Simulation summary

We ran HSE06 on r2SCAN+rVV10 geometries on monoclinic (P21/c) ZrO2 with La on 3.12% of the cation sites, Al on 3.12% of the cation sites and compensating vacancies on 1.56% of the O sites (stress-free, one quasi-random Zr30LaAlO63 cell) (remark: not checked against measurements) and found that its highest filled level relative to the polar Pca21 phase's (aligned at the anions) is 0.04 eV and its lowest empty level relative to the polar Pca21 phase's (aligned at the anions) is -0.10 eV.

We ran HSE06 on r2SCAN+rVV10 geometries on vacancy-compensated In-doped HfO2 (monoclinic, P21/c) with 18.8% In on cation sites and 4.69% vacancies on O sites (0 GPa, Hf26In6O61 quasirandom supercell, single configuration) (remark: not checked against measurements) and found that its highest filled level relative to the polar Pca21 phase's (aligned at the anions) is -0.11 eV and its lowest empty level relative to the polar Pca21 phase's (aligned at the anions) is 0.46 eV.

When antipolar orthorhombic (Pbca) HfO2 with Ca on 9.38% of the cation sites and compensating vacancies on 4.69% of the O sites (stress-free, one quasi-random Hf29Ca3O61 cell) is calculated with HSE06 on r2SCAN+rVV10 geometries (remark: not checked against measurements; the polar phase is strongly distorted; a more distorted form of the stress-free polar phase is lower), the highest filled level relative to the polar Pca21 phase's (aligned at the anions) is -0.08 eV and the lowest empty level relative to the polar Pca21 phase's (aligned at the anions) is 0.05 eV.

We ran HSE06 on r2SCAN+rVV10 geometries on Hf0.5Zr0.5O2 + 12.5 at.% Ga + 12.5 at.% Ta (cation basis), orthorhombic Pbca, antipolar (0 GPa, Hf12Zr12Ga4Ta4O64 quasirandom supercell, single configuration) (remark: not checked against measurements) and found that its highest filled level relative to the polar Pca21 phase's (aligned at the anions) is -0.10 eV and its lowest empty level relative to the polar Pca21 phase's (aligned at the anions) is -0.14 eV.

When the antipolar Pbca phase of HfO2 with Sc substituted on 6.25% of the cation sites and 1.56% of the O sites vacant for charge compensation (0 GPa, Hf30Sc2O63 quasirandom supercell, single configuration) is calculated with HSE06 on r2SCAN+rVV10 geometries (remark: not checked against measurements), the highest filled level relative to the polar Pca21 phase's (aligned at the anions) is -0.11 eV and the lowest empty level relative to the polar Pca21 phase's (aligned at the anions) is -0.04 eV.

We ran HSE06 on r2SCAN+rVV10 geometries on Pbcn-phase Hf0.5Zr0.5O2 (0 GPa, Hf16Zr16O64 quasirandom supercell, single configuration) (remark: not checked against measurements) and found that its highest filled level relative to the polar Pca21 phase's (aligned at the anions) is -0.43 eV and its lowest empty level relative to the polar Pca21 phase's (aligned at the anions) is 0.15 eV.

We ran HSE06 on r2SCAN+rVV10 geometries on Te-substituted ZrO2 (monoclinic, P21/c) with a Te cation fraction of 6.25% (0 GPa, Zr30Te2O64 quasirandom supercell, single configuration) (remark: not checked against measurements) and found that its highest filled level relative to the polar Pca21 phase's (aligned at the anions) is -0.10 eV and its lowest empty level relative to the polar Pca21 phase's (aligned at the anions) is -0.25 eV.

We ran HSE06 on r2SCAN+rVV10 geometries on monoclinic (P21/c) Hf0.5Zr0.5O2 where Gd and Sc occupy 6.25% and 6.25% of the cation sites and compensating vacancies occupy 3.12% of the O sites (0 GPa, Hf14Zr14Gd2Sc2O62 quasirandom supercell, single configuration) (remark: not checked against measurements; the polar phase is strongly distorted; 4f levels left out) and found that its highest filled level relative to the polar Pca21 phase's (aligned at the anions) is 0.00 eV and its lowest empty level relative to the polar Pca21 phase's (aligned at the anions) is -0.25 eV.